Calculated properties

[ωB97X-D3(BJ)] gaseous GeCl3(OtBu)⁺, doublet, cation of: (tert-butoxy)trichlorogermane (remark: the ion is at best metastable): Hirshfeld spin population of the tert-butoxy group = 0.97
[ωB97X-D3(BJ)] gaseous InMe2(OtBu)⁻, doublet, anion of: (tert-butoxo)dimethylindium: Hirshfeld spin population of the tert-butoxy group = 0.08
[ωB97X-D3(BJ)] gaseous PCl2(OtBu)⁻, doublet, anion of: (tert-butoxy)dichlorophosphine: Hirshfeld spin population of the tert-butoxy group = 0.13